First-principles data

* reaction CF3C(O)2CHC(CF3)O* → hfac* + O* on Ru(0001), hfac: hexafluoroacetylacetonate: harmonic transition-state theory on r2SCAN+rVV10//rev-vdW-DF2 (remark: the same calculation in rev-vdW-DF2 missed its lab check on barriers) log₁₀ of the forward rate constant kf (s⁻¹) at 200 °C 9.4, log₁₀ of the forward rate constant kf (s⁻¹) at 300 °C 10.1, log₁₀ of the forward rate constant kf (s⁻¹) at 400 °C 10.5, base-10 logarithm of the per-site reverse rate constant in s⁻¹ at 300 °C and unit coverages -1.9
* amorphous mixed oxide of indium, gallium and zinc in the atomic proportions 5:1:3, In atom (neighbours O at 2.04, 2.11, 2.18 and 2.28 Å; H at 1.84 Å; nearest metal Zn at 3.28 Å; 1.84 Å from the defect) at an O vacancy holding one H (charge +1; as H on metal; the missing O was bonded to 2 In, 1 Ga and 1 Zn; nearest metals In at 2.0 Å, In at 2.2 Å, Zn at 2.5 Å, Ga at 2.8 Å and Zn at 3.6 Å): r2SCAN ΔSCF (remark: not checked against measurements; a learned potential made the glass; the structure isn't a minimum in HSE06; without the cell's charged background, about 0.2 eV higher per unit of positive charge) EB(In 3d) − ⟨EB(In 3d, defect-free film)⟩ 0.07 eV
* gas-phase reaction HfCpCl3 + Si(OH)2(OSiH3)2 → Hf(OSi(OH)(OSiH3)2)Cl3 + CpH, second reactant: a molecular model of a geminal silanol; surface modeled: silica: ωB97M-V//ωB97X-D3(BJ) (remark: another of the model's groups binds in the highest saddle, which may lie too low) Eckart-barrier tunneling enhancement factor at the highest saddle point at 100 °C 3.4, Eckart-barrier tunneling enhancement factor at the highest saddle point at 200 °C 2.1, Eckart-barrier tunneling enhancement factor at the highest saddle point at 300 °C 1.7, Eckart-barrier tunneling enhancement factor at the highest saddle point at 400 °C 1.4
* homogeneous gas-phase protolytic reaction between HfCl4 and N2H4 producing Hf(NH2NH)Cl3 and HCl: ωB97X-D3(BJ) entropy of the singlet transition state relative to the separated reactants at 298 K and 1 bar -151.7 J/(mol K), zero-point energy correction to the activation enthalpy from separated reactants (singlet pathway) -6.7 kJ mol⁻¹
* step in which adsorbed BH3 and adsorbed Br react to give adsorbed BH2 and adsorbed HBr on Mo(110): optB88-vdW//rev-vdW-DF2 (remark: not checked against measurements) energy of reaction with all species adsorbed separately 2.39 eV
* a 6-atom Ag cluster on bare MgO(100), lowest form found, unreacted with the surface: r2SCAN+rVV10 (remark: this method missed its lab check) energy gain per atom on clustering of isolated adatoms (positive if clustering is favourable) 1.21 eV, energy required to detach a single atom from the cluster onto the bare surface as an isolated adatom 1.99 eV, energy per atom above the bulk-metal reference 1.21 eV, Eb = (E_slab + n E_atom − E_cluster/slab)/n 1.96 eV, fragmentation energy into adsorbed clusters of 4 and 2 atoms 2.00 eV, fragmentation energy into adsorbed clusters of 3 and 3 atoms 2.66 eV
* bare Pt(111), reaction [C2H5O]* + Ru(tmm)(CO)3 → [C2H5O]Ru(tmm)(CO)2* + CO (Ru(tmm)(CO)3 = tricarbonyl(trimethylenemethane)ruthenium) at a full inhibitor layer of ethanol (bound by EtOH → C2H5O* + ½ H2; 4.2 per nm²), 1.67 nm² cell: r2SCAN+rVV10 (remark: an unconfirmed saddle; the reference layer relaxed to a lower form) Bader net atomic charge of the reacting O at the saddle point -1.15 e, Bader net atomic charge of the reacting Ru at the saddle point 0.87 e, Bader net atomic charge of the reacting C at the saddle point 1.11 e
* low-density non-crystalline InGaZnO4 (mass density 5.53 g/cm³), O atom (neighbours In at 2.07 Å (which has 4 O), Zn at 2.21 Å (5 O), In at 2.27 Å (5 O), In at 2.30 Å (4 O); 2.76 Å from the defect) at an O vacancy (charge +1; the missing O was bonded to 1 In, 1 Ga and 1 Zn; nearest metals In at 2.3 Å, Zn at 2.3 Å, Ga at 2.6 Å, Zn at 3.2 Å and Zn at 3.4 Å): r2SCAN (remark: a learned potential made the glass; it may ionize in a larger cell) site-projected s spin magnetisation (PAW sphere) 0.010 electrons, p-orbital spin population in the atom's PAW sphere 0.064 electrons
* the reaction TiBr4* + Si* → TiBr3* + SiBr* on Si-terminated C54-TiSi2(111): harmonic transition-state theory on r2SCAN+rVV10//rev-vdW-DF2 (remark: the same calculation in rev-vdW-DF2 missed its lab check on barriers; the surface itself rearranges; the barrier may be too low, as DFT didn't follow the whole path) log10 of the forward rate constant in s⁻¹ at 200 °C, per site at unit coverages 8.0, log10 of the forward rate constant in s⁻¹ at 300 °C, per site at unit coverages 8.7, log10 of the forward rate constant in s⁻¹ at 400 °C, per site at unit coverages 9.3
* zinc-blende aluminum phosphide (space group F-43m, #216), C(P), -1 charge state, 1 × 10²⁰ defects per cm³, excluding phonon scattering by free carriers: PBEsol (partly with r2SCAN force constants) + T-matrix and Boltzmann transport (remark: the same calculation in r2SCAN missed its lab check on dopants that give free carriers; the defect's scattering is probably a little low) LTC at 300 K with the defect modelled solely by changes in interatomic force constants 64.2 W/mK
* a-SiO2 with an OH site density of 4.1 sites/nm², bis(ethylbenzene)molybdenum adsorbed on a full inhibitor layer of bis(dimethylamino)dimethylsilane (bound by SiMe2(NMe2)2 + H* → SiC4H12N* + C2H7N; 2.1 per nm²), less one molecule per cell,, surface cell area 1.45 nm²: HSE06-D3(BJ)//r2SCAN+rVV10 (remark: not checked against measurements; one patch of a glass that a learned potential made; the reference layer relaxed to a lower form; the slab has a lower form) non-dissociative adsorption energy (negative if bound) -1.03 eV
* H atom elimination from MoO2H upon gas-phase electron capture to leave the MoO2⁻ anion: CCSD(T)//ωB97X-D3(BJ) (remark: not checked against measurements; some of this molecule's thresholds have a large triples correction) thermochemical threshold at 0 K 1.00 eV